monoclinic HfO2 (P21/c), Ca on Hf's site next to W on Hf's site, charge +1, spin 1/2, about C1 symmetry, nucleus: Hf with 7 O at 2.04 to 2.20 Å, 2.09 Å from the atom with the most spin; r2SCAN on HSE06 geometries (remark: this charge is never the stable one; the isotropic part lacks core polarization); ¹⁷⁷Hf isotropic hyperfine parameter a_iso -21.7 MHz; ¹⁷⁷Hf anisotropic hyperfine parameter b (A∥ = a + 2b) -0.72 MHz